pristine (100) surface of TiN, reaction BuNH2 → C4H10N* + H* (by N-H scission, with the H going to the surface's N; BuNH2 = butylamine), 1.16 nm² cell | r²SCAN+rVV10 | Bader partial charge on the reacting Ti atom in the transition-state structure 1.94 e | Bader partial charge on the reacting H atom in the transition-state structure 0.46 e
Pbcn Hf$_{0.5}$Zr$_{0.5}$O$_2$ (111) slab in vacuum (5 cation layers), indexed on a 4.9 × 5.7 × 5.2 Å cell, Hf and Zr in alternate planes, with 4 H2O taken up on each face per 48 Å² cell | r²SCAN+rVV10 (remark: not checked against measurements) | E − E$_{ref}$ (ref.: bulk monoclinic P21/c with isolated H$_2$O at 0 K) 41.4 meV per cation | parent-crystal ΔE vs. bulk monoclinic (P21/c) 131.9 meV per cation
4H-SiC(0001) surface with each topmost Si atom terminated by one H, band of the Si-H stretch of SiH bonded to three C (3 modes per cell) at the reacting site after the step Si-H* + SiMe3(NMe2) → Si-SiMe3* + HNMe2, 1.0 nm² cell | GGA-PBEsol (remark: not checked against measurements; the product may have lower forms) | per-cell infrared absorption intensity for light polarized normal to the surface 8.9 km/mol
rearranged form of amorphous Al2O3 with OH, after replacing 1.8 OH per nm² by Br, reaction OH(surface) + 1/2 Br2(g) → Br(surface) + 1/2 O2(g) + 1/2 H2(g), 1.11 nm² cell | rev-vdW-DF2//r²SCAN+rVV10 (remark: not checked against measurements; a rebuilt layer, which a real surface needn't reach; one patch of a glass that a learned potential made) | average ΔE of reaction over the coverage range from zero to the present coverage 1.92 eV
clean (110) facet of Mo, reaction MoO2Cl2 → MoO2Cl* + Cl* at a full inhibitor layer of HCOOH (bound by HCOOH → CHO2* + ½ H2; 7.2 per nm²), 1.54 nm² cell, gas at 10 Pa | transition-state theory on rev-vdW-DF2//r²SCAN+rVV10 (remark: not checked against measurements; the adsorbed precursor is ionized, so this holds only at about one per cell; the product can fall back, so it assumes a further step that takes 1 s; the top may be a constrained point on the way into the layer; with estimated vibrations) | log10 of the net turnover frequency in s⁻¹ at 250 °C, neglecting competing reactions -20.8 | log10 of the net turnover frequency in s⁻¹ at 400 °C, neglecting competing reactions -19.3 | log10 of the net turnover frequency in s⁻¹ at 550 °C, neglecting competing reactions -18.4
amorphous Ga2O3, O atom (bonded to 3 Ga; 2.41 Å from the defect) at an O vacancy holding two H (charge +2; as one H on metal and a hydroxyl; the missing O was bonded to 4 Ga; nearest metals Ga at 1.8 Å, Ga at 2.1 Å, Ga at 2.2 Å, Ga at 2.4 Å and Ga at 3.3 Å) | r²SCAN (remark: not checked against measurements; a learned potential made the glass; without the cell's charged background, about 0.2 eV higher per unit of positive charge; with the core hole its sign may differ) | O 1s BE shift (initial state only) vs. mean O BE of the defect-free film 0.87 eV | O 1s binding energy shift in the initial-state approximation, relative to the same atom without the defect 0.55 eV
reaction Ru(cod)(CO)3(g) + 19 N2O(g) → Ru(s) + 11 CO2(g) + 6 H2(g) + 19 N2(g), cod: 1,5-cyclooctadiene | ωB97M-V with measured sublimation enthalpies (remark: this method missed its lab check) | ΔH$_r$ at 298 K -58.03 eV
gaseous SiH2F, name: fluorosilyl radical | binary-encounter-Bethe (BEB) theory on Hartree-Fock orbitals with an ωB97M-V threshold (remark: not checked against measurements) | total EI cross section (10 eV) 0.123 Å² | total EI cross section (12 eV) 0.360 Å² | total EI cross section (15 eV) 0.780 Å² | total EI cross section (20 eV) 1.65 Å² | total EI cross section (30 eV) 3.17 Å² | total EI cross section (50 eV) 4.36 Å²
rock-salt TiN(001) / Al-terminated θ-CuAl2(110) junction, listed from the bottom up, matched at 12:5 surface cells, strained by up to 2.2%, each crystal's close-packed rows turned from the last one's by 16° | r²SCAN + Landauer transport (remark: this method missed its lab check on sharp joins of pure metals; an idealized interface; may not be converged; a lower structure may exist) | specific resistance 2.01 fΩ m² | ⟨R⟩ for electrons incident from the bottom TiN 70.5 % | average reflection probability of electrons arriving from the overlying CuAl$_2$ 63.0 % | G/A (Landauer) 0.3327 ×10¹⁵ S/m²
Si$_{32}$C$_{16}$O$_{48}$H$_{32}$ supercell representing OSG (SiCOH) with one CH$_2$ bridge per three oxygen bridges, reaction Si-C + HF → Si-F + H-C of one molecule with one Si-C bond, at one 1.87 Å bond picked for a low product, with the attacked Si bonded to 2 O and 2 C, and the leaving C to 2 H and 2 Si at angles of 107°, 111° and 116° to the bond | r²SCAN on r²SCAN+rVV10 geometries (remark: the same calculation in r2SCAN+rVV10 missed its lab check on reaction energies; the glass is a bond-switching model) | ΔE$_r$ with respect to the isolated gas molecule and the empty glass host (exothermic if < 0) -1.62 eV
Co(CO)$_3$(NO)(ads) on clean Cu(111), coverage 1.14 per nm², intact | vdW-DF2 (remark: the same calculation in r2SCAN+rVV10 missed its lab check) | binding energy to the surface (negative if bound) 0.25 eV
gas-phase dissociative electron attachment e⁻ + Te(NMe2) → Te + NMe2⁻ | B2GP-PLYP-D3(BJ)//ωB97X-D3(BJ) (remark: not checked against measurements) | thermochemical threshold E$_{th}$(0 K) 1.44 eV
RuAl (space group Pm-3m), (210) surface, unreconstructed, vicinal to (110), lowest-energy edge termination in PBEsol at midway chemical potentials, whose least coordinated atom is Al with 8 neighbours, with 0.5 more Al atoms per period than the crystal and its terraces would have | LDA on rescaled PBEsol geometries (remark: not checked against measurements) | surface formation energy (chemical potentials midway between the pure elements' limits) 2.24 J m⁻²
amorphous SiO$_2$ with 4.1 OH/nm², reaction O-H* + MoO2Cl2 → O-MoO2Cl* + HCl at a full inhibitor layer of trimethoxy(phenyl)silane (bound by SiPh(OMe)3 + H* → SiC8H11O2* + CH4O; 2.1 per nm²), 1.45 nm² cell, gas at 10 Pa | transition-state theory on ωB97M-V//r²SCAN+rVV10 (remark: not checked against measurements; one patch of a glass that a learned potential made; the slab has a lower form; with estimated vibrations) | Arrhenius activation energy of the reaction from the adsorbed state at 400 °C 0.57 eV | lg(k/s⁻¹) for the reaction starting from the adsorbed state, 400 °C 8.9 | log k$_b$ (base 10, backward reaction, s⁻¹) at 400 °C 10.3 | decadic logarithm of the reaction probability per incident molecule at 400 °C -3.1
breakdown of (CH₃)₂NNH₂ already adsorbed on Hf/N-terminated HfN(100) into N(CH₃)₂* and NH₂* | harmonic transition-state theory on rev-vdW-DF2 (remark: this method missed its lab check on barriers; the program warned about an electronic state) | log10 of the rate constant of the forward reaction in s⁻¹ at 200 °C 11.4 | log10 of the rate constant of the forward reaction in s⁻¹ at 300 °C 11.8 | log10 of the rate constant of the forward reaction in s⁻¹ at 400 °C 12.1 | log10 of the reverse rate coefficient in s⁻¹ per surface site at 300 °C, for unit coverages of the reacting species -12.9 | log10 of the reactive sticking coefficient at 300 °C 0.0
Si$_{0.5}$Ge$_{0.5}$(100)-p(2×2) (clean, asymmetric-dimer model), reacted H2S (split into SH (on Si) and H (on Ge)), coverage 0.82 per nm² | r²SCAN on r²SCAN+rVV10 geometries (remark: one random arrangement of the alloy; other products may be lower) | adsorbate-induced VL shift vs. the surface before adsorption 0.00 eV
cleavage of the SiH$_2$–O bond in gas-phase Si(O)H$_2$ | PBE0-D3(BJ)//ωB97X-D3(BJ) (remark: not checked against measurements) | bond cleavage energy at 0 K 6.15 eV
amorphous Ta$_2$O$_5$ with 4.7 OH/nm², reaction [C4H12NSi]* + Ru(tmm)(CO)3 → [C4H12NSi]Ru(tmm)(CO)2* + CO (Ru(tmm)(CO)3 = tricarbonyl(trimethylenemethane)ruthenium) at a full inhibitor layer of bis(dimethylamino)dimethylsilane (bound by SiMe2(NMe2)2 + H* → SiC4H12N* + C2H7N; 3.1 per nm²), 1.27 nm² cell, gas at 10 Pa | transition-state theory on HSE06-D3(BJ)//r²SCAN+rVV10 (remark: not checked against measurements; one patch of a glass that a learned potential made; the slab has a lower form; with estimated vibrations) | E$_a$ for desorption of the gaseous product (Arrhenius, 250 °C) 0.21 eV | log10 of the desorption rate constant of the gaseous product in s⁻¹ at 250 °C 12.1
the gas-phase ion-pair formation e⁻ + CH2=CMeCOOMe → CH3C(CH2)CO2⁻ + CH3⁺ + e⁻, parent molecule: methyl methacrylate | CCSD(T)//ωB97X-D3(BJ) (remark: not checked against measurements) | thermochemical threshold E$_{th}$(0 K) 10.11 eV
IGZO (space group P2/m), Va$_{\mathrm{O}}$–Al$_{\mathrm{Ga}}$ center, with its cations ordered, on the O site with 1 Ga + 3 In neighbours at a mean 2.15 Å, net spin 1 μB at charge +1 and 0 μB at charge 0, in a metastable form at charge 0 | HISS (remark: one charge is never the lowest (negative U); the pair isn't bound at some charges; such values missed their lab check) | ΔE$_{rel}$ at q = +1, initial geometry q = 0 1.15 eV | Huang–Rhys factor in charge state +1, starting from the geometry of charge state 0 48 | ħω_eff, charge state q = +1, along the +1/0 configuration coordinate 20 meV | ΔE$_{rel}$ at q = 0, initial geometry q = +1 0.87 eV | Huang–Rhys factor in charge state 0, starting from the geometry of charge state +1 33 | ħω_eff, charge state q = 0, along the +1/0 configuration coordinate 21 meV
calcium-doped Hf$_{0.5}$Zr$_{0.5}$O$_2$, monoclinic P21/c polymorph, 6.25% cation-site substitution, 3.12% of O sites vacant as compensation, stress-free, one quasi-random Hf15Zr15Ca2O62 cell | r²SCAN+rVV10 | effective CN of O 3.4 | mean O bond length 2.134 Å
bare W(110) vs. amorphous Si$_3$N$_4$ (4.3 nm⁻² NH$_2$, 4.3 nm⁻² NH), initial uptake of MoCl5 after the inhibitor diethyl disulfide (100 Pa; a layer with a one-molecule gap in each cell wherever it stays), precursor at 10 Pa | transition-state theory on rev-vdW-DF2//r²SCAN+rVV10 (no better than guessing on published processes) (remark: this method missed its lab check on sticking probabilities; first steps on ideal surfaces, not a film's selectivity; one patch of a glass that a learned potential made; the slab has a lower form; this approach missed its lab check on selectivity; uptake on Si3N4 may be too high; uptake on W(110) is rough) | log10 of the ratio of the uptake rate on W(110) to that on Si$_3$N$_4$ at 250 °C 0.0 | log10 of the ratio of the uptake rate on W(110) to that on Si$_3$N$_4$ at 400 °C 0.5
metathesis reaction TiF$_4$(g) + SiH$_3$N(CH$_3$)$_2$(g) → Ti(N(CH$_3$)$_2$)F$_3$(g) + SiH$_3$F(g) | PBE0-D3(BJ)//ωB97X-D3(BJ) (remark: not checked against measurements) | ΔH of reaction at 298 K -6.8 kJ mol⁻¹
monoclinic hafnium oxide (space group P2$_1$/c), H$_{\mathrm{i}}$–H$_{\mathrm{i}}$ center, net spin 1 μB at charge -1 and 0 μB at charge -2, in a metastable form at charge -1 | HSE06 (remark: one charge is never the lowest (negative U); it has rearranged away from the named sites; the pair isn't bound at some charges; such values missed their lab check) | emission FWHM at 0 K for electron capture in charge state -1 0.61 eV